Simulation summary

| Compound | Symmetry | Functional | Computed band gap [eV] |
|---|---|---|---|
| Mg2Sr3P4 | C2/m | r²SCAN | 0.1 |
| NaNpO6As | P-1 | r2SCAN+U | 2.1 |
| Ni2LiTeO6 | R3 | HSE06 | 2.3 |
| Ag3SbSe4 | I-42m | HSE06 | 0.5 |
| InRh4Ca2Sb3 | P-4m2 | r²SCAN | 0.0 |
| CuAg8F6 | P-1 | HSE06 | 0.0 |
| Li2TaNbS4 | P-6m2 | HSE06 | 1.1 |
| UGa2PbBr8 | P2/m | HSE06 | 2.1 |